Relaxed structures from a DFT study of SiH2I2 adsorbed on Si-terminated NiSi2(111) precovered with 6.1 I per nm²

They can include metastable forms and reference structures, such as a clean host or a free molecule. Learned potentials proposed many of the starting structures, and made any amorphous part.

A slab (H2I9Ni36Si73), relaxed in rev-vdW-DF2 with the first 54 atoms held:
120
Lattice="11.5344 0 0 -5.7672 9.9891 0 0 0 30" pbc="T T F"
Si 0 2.22 6
Si 3.845 2.22 6
Si 7.69 2.22 6
Si -1.922 5.55 6
Si 1.922 5.55 6
Si 5.767 5.55 6
Si -3.845 8.879 6
Si 0 8.879 6
Si 3.845 8.879 6
Ni 1.922 1.11 6.785
Ni 5.767 1.11 6.785
Ni 9.612 1.11 6.785
Ni 0 4.44 6.785
Ni 3.845 4.44 6.785
Ni 7.69 4.44 6.785
Ni -1.922 7.769 6.785
Ni 1.922 7.769 6.785
Ni 5.767 7.769 6.785
Si 0 0 7.57
Si 3.845 0 7.57
Si 7.69 0 7.57
Si -1.922 3.33 7.57
Si 1.922 3.33 7.57
Si 5.767 3.33 7.57
Si -3.845 6.659 7.57
Si 0 6.659 7.57
Si 3.845 6.659 7.57
Si 1.922 1.11 9.139
Si 5.767 1.11 9.139
Si 9.612 1.11 9.139
Si 0 4.44 9.139
Si 3.845 4.44 9.139
Si 7.69 4.44 9.139
Si -1.922 7.769 9.139
Si 1.922 7.769 9.139
Si 5.767 7.769 9.139
Ni 0 0 9.924
Ni 3.845 0 9.924
Ni 7.69 0 9.924
Ni -1.922 3.33 9.924
Ni 1.922 3.33 9.924
Ni 5.767 3.33 9.924
Ni -3.845 6.659 9.924
Ni 0 6.659 9.924
Ni 3.845 6.659 9.924
Si 0 2.22 10.709
Si 3.845 2.22 10.709
Si 7.69 2.22 10.709
Si -1.922 5.55 10.709
Si 1.922 5.55 10.709
Si 5.767 5.55 10.709
Si -3.845 8.879 10.709
Si 0 8.879 10.709
Si 3.845 8.879 10.709
Si -1.898 3.316 12.282
Si 1.951 3.313 12.294
Si 5.8 3.309 12.296
Si -3.821 6.645 12.294
Si 0.024 6.644 12.282
Si 3.87 6.643 12.299
Si -5.74 9.975 12.299
Si -1.889 9.971 12.296
Si 1.954 9.971 12.29
Ni 0.023 2.211 13.04
Ni 3.881 2.199 13.04
Ni 7.725 2.2 13.035
Ni -1.897 5.535 13.036
Ni 1.942 5.534 13.04
Ni 5.797 5.527 13.04
Ni -3.811 8.864 13.04
Ni 0.035 8.858 13.035
Ni 3.874 8.862 13.047
Si 1.945 1.099 13.833
Si 5.807 1.087 13.839
Si 3.865 4.425 13.833
Si 7.722 4.418 13.837
Si -1.888 7.752 13.837
Si 5.797 7.752 13.838
Si 9.645 1.089 13.857
Si 0.024 4.426 13.852
Si 1.956 7.751 13.858
Si -1.881 5.526 15.449
Si 0.039 2.204 15.477
Si 3.904 2.186 15.501
Si 7.749 2.185 15.472
Si 1.956 5.524 15.477
Si 5.812 5.514 15.502
Si 0.059 8.845 15.472
Si 3.898 8.849 15.514
Si -3.792 8.858 15.502
Ni 1.969 1.091 16.085
Ni 5.83 1.073 16.093
Ni 9.668 1.079 16.13
Ni 0.028 4.424 16.128
Ni 3.885 4.409 16.085
Ni 7.74 4.4 16.099
Ni -1.864 7.745 16.099
Ni 1.977 7.736 16.13
Ni 5.826 7.735 16.096
Si -1.885 3.297 16.943
Si 1.97 3.302 16.95
Si -3.788 6.626 16.941
Si 0.047 6.643 16.943
Si 5.809 3.292 16.96
Si 3.902 6.621 16.983
Si -5.705 9.959 16.983
Si -1.869 9.971 16.96
Si 1.972 9.96 16.996
I 5.851 3.299 19.43
I 1.695 3.46 19.402
I -3.51 6.466 19.402
I -1.854 9.931 19.43
I 3.902 6.618 19.46
I 1.998 9.946 19.489
I -5.702 9.959 19.46
I 9.67 3.15 21.421
I 0.186 6.699 21.424
Si -1.452 5.278 22.581
H -2.739 6.022 22.647
H -0.931 4.976 23.939

A slab (H2I9Ni36Si73), relaxed in rev-vdW-DF2 with the first 54 atoms held:
120
Lattice="11.5344 0 0 -5.7672 9.9891 0 0 0 30" pbc="T T F"
Si 0 2.22 6
Si 3.845 2.22 6
Si 7.69 2.22 6
Si -1.922 5.55 6
Si 1.922 5.55 6
Si 5.767 5.55 6
Si -3.845 8.879 6
Si 0 8.879 6
Si 3.845 8.879 6
Ni 1.922 1.11 6.785
Ni 5.767 1.11 6.785
Ni 9.612 1.11 6.785
Ni 0 4.44 6.785
Ni 3.845 4.44 6.785
Ni 7.69 4.44 6.785
Ni -1.922 7.769 6.785
Ni 1.922 7.769 6.785
Ni 5.767 7.769 6.785
Si 0 0 7.57
Si 3.845 0 7.57
Si 7.69 0 7.57
Si -1.922 3.33 7.57
Si 1.922 3.33 7.57
Si 5.767 3.33 7.57
Si -3.845 6.659 7.57
Si 0 6.659 7.57
Si 3.845 6.659 7.57
Si 1.922 1.11 9.139
Si 5.767 1.11 9.139
Si 9.612 1.11 9.139
Si 0 4.44 9.139
Si 3.845 4.44 9.139
Si 7.69 4.44 9.139
Si -1.922 7.769 9.139
Si 1.922 7.769 9.139
Si 5.767 7.769 9.139
Ni 0 0 9.924
Ni 3.845 0 9.924
Ni 7.69 0 9.924
Ni -1.922 3.33 9.924
Ni 1.922 3.33 9.924
Ni 5.767 3.33 9.924
Ni -3.845 6.659 9.924
Ni 0 6.659 9.924
Ni 3.845 6.659 9.924
Si 0 2.22 10.709
Si 3.845 2.22 10.709
Si 7.69 2.22 10.709
Si -1.922 5.55 10.709
Si 1.922 5.55 10.709
Si 5.767 5.55 10.709
Si -3.845 8.879 10.709
Si 0 8.879 10.709
Si 3.845 8.879 10.709
Si -1.89 3.309 12.296
Si 1.947 3.317 12.282
Si 5.796 3.313 12.294
Si -3.82 6.643 12.299
Si 0.024 6.646 12.294
Si 3.868 6.644 12.282
Si -5.736 9.971 12.29
Si -1.895 9.975 12.299
Si 1.956 9.971 12.296
Ni 0.035 2.2 13.035
Ni 3.868 2.211 13.04
Ni 7.726 2.199 13.039
Ni -1.893 5.527 13.04
Ni 1.947 5.535 13.037
Ni 5.786 5.534 13.04
Ni -3.816 8.862 13.046
Ni 0.034 8.865 13.04
Ni 3.88 8.859 13.035
Si 5.79 1.1 13.834
Si 9.651 1.087 13.84
Si 0.032 4.418 13.837
Si 7.709 4.425 13.834
Si -1.892 7.752 13.836
Si 1.957 7.752 13.837
Si 1.954 1.089 13.857
Si 3.868 4.426 13.854
Si 5.801 7.752 13.857
Si 0.058 2.185 15.471
Si 3.883 2.204 15.477
Si 7.747 2.186 15.5
Si -1.879 5.513 15.503
Si 1.962 5.526 15.451
Si 5.8 5.524 15.477
Si -3.793 8.849 15.514
Si 3.903 8.846 15.471
Si 0.053 8.859 15.503
Ni 1.977 1.08 16.129
Ni 5.813 1.092 16.087
Ni 9.674 1.074 16.094
Ni 0.048 4.4 16.098
Ni 3.872 4.424 16.131
Ni 7.728 4.408 16.087
Ni -1.865 7.736 16.093
Ni 1.981 7.747 16.098
Ni 5.82 7.737 16.129
Si 1.959 3.297 16.944
Si 0.054 6.628 16.938
Si 3.892 6.644 16.944
Si -1.881 3.292 16.962
Si 5.812 3.304 16.953
Si -3.788 6.62 16.981
Si -5.72 9.961 16.996
Si -1.86 9.959 16.981
Si 1.976 9.972 16.962
I -1.832 3.3 19.436
I 5.578 3.438 19.418
I 0.366 6.447 19.387
I 1.993 9.924 19.436
I -3.784 6.618 19.455
I -5.684 9.941 19.488
I -1.856 9.955 19.455
I 1.832 3.232 21.412
I 3.885 6.782 21.408
H 4.781 3.897 22.59
Si 3.494 4.641 22.552
H 2.995 4.931 23.922

A slab (H2I9Ni36Si73), relaxed in rev-vdW-DF2 with the first 54 atoms held:
120
Lattice="11.5344 0 0 -5.7672 9.9891 0 0 0 30" pbc="T T F"
Si 0 2.22 6
Si 3.845 2.22 6
Si 7.69 2.22 6
Si -1.922 5.55 6
Si 1.922 5.55 6
Si 5.767 5.55 6
Si -3.845 8.879 6
Si 0 8.879 6
Si 3.845 8.879 6
Ni 1.922 1.11 6.785
Ni 5.767 1.11 6.785
Ni 9.612 1.11 6.785
Ni 0 4.44 6.785
Ni 3.845 4.44 6.785
Ni 7.69 4.44 6.785
Ni -1.922 7.769 6.785
Ni 1.922 7.769 6.785
Ni 5.767 7.769 6.785
Si 0 0 7.57
Si 3.845 0 7.57
Si 7.69 0 7.57
Si -1.922 3.33 7.57
Si 1.922 3.33 7.57
Si 5.767 3.33 7.57
Si -3.845 6.659 7.57
Si 0 6.659 7.57
Si 3.845 6.659 7.57
Si 1.922 1.11 9.139
Si 5.767 1.11 9.139
Si 9.612 1.11 9.139
Si 0 4.44 9.139
Si 3.845 4.44 9.139
Si 7.69 4.44 9.139
Si -1.922 7.769 9.139
Si 1.922 7.769 9.139
Si 5.767 7.769 9.139
Ni 0 0 9.924
Ni 3.845 0 9.924
Ni 7.69 0 9.924
Ni -1.922 3.33 9.924
Ni 1.922 3.33 9.924
Ni 5.767 3.33 9.924
Ni -3.845 6.659 9.924
Ni 0 6.659 9.924
Ni 3.845 6.659 9.924
Si 0 2.22 10.709
Si 3.845 2.22 10.709
Si 7.69 2.22 10.709
Si -1.922 5.55 10.709
Si 1.922 5.55 10.709
Si 5.767 5.55 10.709
Si -3.845 8.879 10.709
Si 0 8.879 10.709
Si 3.845 8.879 10.709
Si -1.896 3.313 12.283
Si 1.95 3.316 12.291
Si 5.794 3.317 12.282
Si -3.816 6.643 12.296
Si 0.026 6.643 12.3
Si 3.872 6.642 12.3
Si -5.737 9.973 12.295
Si -1.894 9.978 12.296
Si 1.948 9.974 12.293
Ni 0.028 2.203 13.032
Ni 3.876 2.209 13.033
Ni 7.716 2.206 13.036
Ni -1.895 5.523 13.043
Ni 1.95 5.53 13.046
Ni 5.799 5.528 13.042
Ni -3.813 8.868 13.04
Ni 0.027 8.868 13.04
Ni 3.875 8.867 13.04
Si 1.954 1.104 13.835
Si 5.796 1.098 13.839
Si 9.638 1.098 13.833
Si -1.893 7.745 13.831
Si 5.798 7.748 13.83
Si 1.95 7.753 13.832
Si 0.032 4.419 13.854
Si 3.874 4.424 13.854
Si 7.72 4.42 13.86
Si 7.734 2.196 15.448
Si 0.047 2.192 15.469
Si 3.894 2.206 15.47
Si -1.871 5.506 15.48
Si 1.971 5.516 15.512
Si 5.821 5.513 15.478
Si 3.893 8.847 15.501
Si -3.792 8.856 15.503
Si 0.041 8.854 15.503
Ni 1.977 1.091 16.087
Ni 5.81 1.093 16.102
Ni 9.659 1.085 16.091
Ni 0.052 4.4 16.125
Ni 3.902 4.416 16.124
Ni 7.742 4.399 16.143
Ni -1.874 7.731 16.085
Ni 1.965 7.739 16.087
Ni 5.82 7.739 16.084
Si -1.867 3.288 16.937
Si 5.811 3.296 16.948
Si -3.795 6.635 16.943
Si 1.968 9.96 16.929
Si 1.978 3.296 16.993
Si 0.043 6.63 16.978
Si 3.895 6.642 16.975
Si -5.71 9.963 16.955
Si -1.88 9.96 16.962
I 3.912 0 19.433
I -0.02 0.112 19.424
I 7.721 0.158 19.392
I 7.703 6.525 19.418
I 3.899 6.657 19.449
I 2.038 3.337 19.48
I 0 6.561 19.458
H 9.056 3.301 19.864
I 6.041 3.306 21.137
Si 8.499 3.475 21.238
H -2.67 4.777 21.853
I 9.45 1.725 22.694

A slab (H2I9Ni36Si73), relaxed in rev-vdW-DF2 with the first 54 atoms held:
120
Lattice="11.5344 0 0 -5.7672 9.9891 0 0 0 30" pbc="T T F"
Si 0 2.22 6
Si 3.845 2.22 6
Si 7.69 2.22 6
Si -1.922 5.55 6
Si 1.922 5.55 6
Si 5.767 5.55 6
Si -3.845 8.879 6
Si 0 8.879 6
Si 3.845 8.879 6
Ni 1.922 1.11 6.785
Ni 5.767 1.11 6.785
Ni 9.612 1.11 6.785
Ni 0 4.44 6.785
Ni 3.845 4.44 6.785
Ni 7.69 4.44 6.785
Ni -1.922 7.769 6.785
Ni 1.922 7.769 6.785
Ni 5.767 7.769 6.785
Si 0 0 7.57
Si 3.845 0 7.57
Si 7.69 0 7.57
Si -1.922 3.33 7.57
Si 1.922 3.33 7.57
Si 5.767 3.33 7.57
Si -3.845 6.659 7.57
Si 0 6.659 7.57
Si 3.845 6.659 7.57
Si 1.922 1.11 9.139
Si 5.767 1.11 9.139
Si 9.612 1.11 9.139
Si 0 4.44 9.139
Si 3.845 4.44 9.139
Si 7.69 4.44 9.139
Si -1.922 7.769 9.139
Si 1.922 7.769 9.139
Si 5.767 7.769 9.139
Ni 0 0 9.924
Ni 3.845 0 9.924
Ni 7.69 0 9.924
Ni -1.922 3.33 9.924
Ni 1.922 3.33 9.924
Ni 5.767 3.33 9.924
Ni -3.845 6.659 9.924
Ni 0 6.659 9.924
Ni 3.845 6.659 9.924
Si 0 2.22 10.709
Si 3.845 2.22 10.709
Si 7.69 2.22 10.709
Si -1.922 5.55 10.709
Si 1.922 5.55 10.709
Si 5.767 5.55 10.709
Si -3.845 8.879 10.709
Si 0 8.879 10.709
Si 3.845 8.879 10.709
Si -1.892 3.311 12.296
Si 1.945 3.319 12.283
Si 5.795 3.309 12.293
Si -3.82 6.641 12.299
Si 0.022 6.649 12.294
Si 3.87 6.644 12.281
Si -5.733 9.971 12.29
Si -1.894 9.975 12.3
Si 1.959 9.97 12.297
Ni 0.033 2.201 13.034
Ni 3.864 2.21 13.04
Ni 7.725 2.198 13.039
Ni -1.894 5.528 13.04
Ni 1.946 5.54 13.035
Ni 5.787 5.529 13.037
Ni -3.812 8.859 13.05
Ni 0.036 8.868 13.043
Ni 3.885 8.857 13.035
Si 5.787 1.103 13.836
Si 9.65 1.087 13.835
Si 0.031 4.421 13.832
Si 3.865 4.427 13.847
Si 7.71 4.424 13.836
Si -1.887 7.752 13.844
Si 1.959 7.756 13.84
Si 1.951 1.088 13.854
Si 5.804 7.746 13.854
Si 1.959 5.536 15.447
Si 0.051 2.191 15.469
Si 3.874 2.204 15.478
Si 7.744 2.181 15.5
Si -1.882 5.515 15.504
Si 5.799 5.513 15.472
Si -3.784 8.843 15.518
Si 3.917 8.843 15.471
Si 0.059 8.865 15.508
Ni 1.965 1.077 16.125
Ni 5.805 1.101 16.09
Ni 9.672 1.069 16.088
Ni 0.047 4.408 16.092
Ni 3.862 4.425 16.12
Ni 7.726 4.402 16.09
Ni -1.85 7.733 16.104
Ni 5.833 7.722 16.125
Ni 1.99 7.757 16.103
Si -1.881 3.29 16.945
Si 1.953 3.296 16.933
Si 3.896 6.643 16.932
Si 5.801 3.314 16.963
Si -3.779 6.614 16.989
Si 0.073 6.626 16.955
Si -5.723 9.951 16.993
Si -1.867 9.961 16.974
Si 1.974 9.978 16.966
I 3.848 0.036 19.443
I 7.685 0.035 19.439
I -1.748 3.292 19.408
I 5.485 3.55 19.43
I 0.452 6.452 19.422
I -3.694 6.608 19.464
I 5.77 9.835 19.476
H 1.825 2.919 20.253
H 2.864 4.873 21.379
Si 2.17 3.571 21.547
I 3.646 2.081 22.838
I 0.102 3.967 22.826

A slab (H2I9Ni36Si73), relaxed in rev-vdW-DF2 with the first 54 atoms held:
120
Lattice="11.5344 0 0 -5.7672 9.9891 0 0 0 30" pbc="T T F"
Si 0 2.22 6
Si 3.845 2.22 6
Si 7.69 2.22 6
Si -1.922 5.55 6
Si 1.922 5.55 6
Si 5.767 5.55 6
Si -3.845 8.879 6
Si 0 8.879 6
Si 3.845 8.879 6
Ni 1.922 1.11 6.785
Ni 5.767 1.11 6.785
Ni 9.612 1.11 6.785
Ni 0 4.44 6.785
Ni 3.845 4.44 6.785
Ni 7.69 4.44 6.785
Ni -1.922 7.769 6.785
Ni 1.922 7.769 6.785
Ni 5.767 7.769 6.785
Si 0 0 7.57
Si 3.845 0 7.57
Si 7.69 0 7.57
Si -1.922 3.33 7.57
Si 1.922 3.33 7.57
Si 5.767 3.33 7.57
Si -3.845 6.659 7.57
Si 0 6.659 7.57
Si 3.845 6.659 7.57
Si 1.922 1.11 9.139
Si 5.767 1.11 9.139
Si 9.612 1.11 9.139
Si 0 4.44 9.139
Si 3.845 4.44 9.139
Si 7.69 4.44 9.139
Si -1.922 7.769 9.139
Si 1.922 7.769 9.139
Si 5.767 7.769 9.139
Ni 0 0 9.924
Ni 3.845 0 9.924
Ni 7.69 0 9.924
Ni -1.922 3.33 9.924
Ni 1.922 3.33 9.924
Ni 5.767 3.33 9.924
Ni -3.845 6.659 9.924
Ni 0 6.659 9.924
Ni 3.845 6.659 9.924
Si 0 2.22 10.709
Si 3.845 2.22 10.709
Si 7.69 2.22 10.709
Si -1.922 5.55 10.709
Si 1.922 5.55 10.709
Si 5.767 5.55 10.709
Si -3.845 8.879 10.709
Si 0 8.879 10.709
Si 3.845 8.879 10.709
Si -1.895 3.313 12.296
Si 1.944 3.322 12.283
Si 5.792 3.305 12.293
Si -3.82 6.64 12.299
Si 3.873 6.643 12.282
Si 0.022 6.651 12.294
Si -5.73 9.973 12.291
Si -1.893 9.974 12.3
Si 1.961 9.969 12.296
Ni 0.03 2.205 13.032
Ni 3.859 2.209 13.041
Ni 7.723 2.196 13.037
Ni -1.896 5.531 13.04
Ni 1.946 5.544 13.036
Ni 5.788 5.521 13.037
Ni 0.039 8.87 13.044
Ni 3.891 8.857 13.036
Ni -3.81 8.86 13.051
Si 5.785 1.105 13.838
Si 9.649 1.088 13.832
Si 0.031 4.425 13.832
Si 3.864 4.425 13.846
Si 7.713 4.42 13.842
Si 5.809 7.739 13.846
Si -1.885 7.753 13.847
Si 1.961 7.759 13.842
Si 1.946 1.088 13.857
Si 1.959 5.544 15.449
Si 0.043 2.204 15.465
Si 3.864 2.204 15.479
Si 7.74 2.176 15.496
Si -1.884 5.522 15.504
Si 5.803 5.497 15.472
Si -3.781 8.845 15.52
Si 3.931 8.84 15.469
Si 0.064 8.871 15.51
Ni 1.949 1.08 16.128
Ni 5.795 1.106 16.093
Ni 9.67 1.071 16.085
Ni 0.045 4.42 16.091
Ni 3.857 4.423 16.118
Ni 7.734 4.393 16.099
Ni -1.845 7.742 16.108
Ni 5.847 7.705 16.113
Ni 1.999 7.767 16.106
Si 1.946 3.299 16.936
Si 3.901 6.641 16.927
Si -1.874 3.289 16.954
Si 5.8 3.315 16.969
Si -3.769 6.606 16.989
Si 0.078 6.635 16.959
Si -5.732 9.943 16.972
Si -1.874 9.97 16.983
Si 1.972 9.986 16.967
I 3.766 0.053 19.45
I 7.607 0.108 19.435
I -1.649 3.235 19.419
I 5.441 3.605 19.425
I 0.521 6.458 19.411
I 5.667 9.636 19.431
I -3.607 6.556 19.46
I 1.998 3.248 21.565
H -0.625 1.48 22.288
Si 0.704 1.676 22.926
I -3.963 9.47 23.093
H 0.582 2.224 24.301
